Computed values

Lu₅Cu₄Al (No. 123) by PET-OMat-S (machine-learned potential) → formation energy -0.32 eV per atom
Cd₅SSeTe₃ (No. 160) by DFT-LDA (remark: doubtful: it includes the strain energy of another functional's geometry) → formation energy -0.31 eV per atom
NaCa₄Ta₃O₁₂ (No. 229) by HSE → formation energy -2.83 eV per atom
ordered Ag₄Al₁.₅Ga₁.₅ (No. 6), Pm-ordered, unlike-pair fraction 58% by BLYP (remark: doubtful: it includes the strain energy of another functional's geometry) → formation energy 0.07 eV per atom
GdNiAl₄Ge₂ (No. 166) by MACE-MPA-0 (machine-learned potential) → formation energy -0.48 eV per atom
PtPd₂Ga (No. 69) by TM (remark: doubtful: it includes the strain energy of another functional's geometry) → formation energy -0.49 eV per atom
MoCoNi2Si5 (Imm2) by SOGGA11 → formation energy -0.25 eV per atom
LiMgSc8Cu2Zn4 (P2/m) by N12 (remark: doubtful: it includes the strain energy of another functional's geometry) → formation energy -0.17 eV per atom
Ag₆Si (No. 166) by SevenNet-l3i5 (machine-learned potential) → formation energy 0.12 eV per atom
Mo₄Rh₈Co₃Ru (No. 8) by BEEF-vdW (remark: doubtful: it includes the strain energy of another functional's geometry) → formation energy -0.14 eV per atom
MgCd₂Zn₂O₅ (No. 1), P1 ordered phase by HSE → formation energy -1.56 eV per atom
Co₄Mn₃ (No. 166) by GGA-PBEsol → formation energy 0.04 eV per atom